First-principles data

| compound | symmetry | case | experiment | functional | result |
|---|---|---|---|---|---|
| Li3Au3H4F2 | Cm | - | - | r2SCAN | volume 11 Å³ per atom |
| Sr2CuO2F | R-3m | - | - | r2SCAN | lattice constant a 3.944 Å; lattice constant c 24.42 Å; density 4.388 g/cm³; mean distance to the nearest neighbour 2.153 Å |
| zinc-blende CdS | - | uniaxial strain ∥ [001]: +2%, transverse dimensions constant | unstrained CdS (cubic, F-43m): band gap 2.5 eV (298 K) | HISS | calculated smallest direct gap 2.496 eV |
| CaScAg2Pb2 | P-3m1 | - | - | PBEsol | elastic constant C33 57.55 GPa; elastic constant C44 23.20 GPa; Poisson's ratio (Hill average) 0.310; longitudinal speed of sound in a polycrystal 3.175 km/s; transverse speed of sound in a polycrystal 1.666 km/s; elastic Debye temperature 193.6 K |